Simulation summary

transition-state theory on rev-vdW-DF2//r2SCAN+rVV10 gives the reaction O-[C6H12BO2]* + Hf(NMe2)4 → O-Hf(NMe2)3* + [C6H12BO2]NMe2 (Hf(NMe2)4 = tetrakis(dimethylamido)hafnium) at a full inhibitor layer of pinacolborane (bound by HBpin + H* → BC6H12O2* + H2; 3.3 per nm²) on amorphous HfO2 with 6.7×10¹⁴ OH/cm² (1.19 nm² supercell, gas pressure 10 Pa) (remark: not checked against measurements; from a constrained structure, not a true saddle; one patch of a glass that a learned potential made; with estimated vibrations) a log10 of the rate constant of the reaction from the adsorbed state in s⁻¹ (250 °C) of -60.5.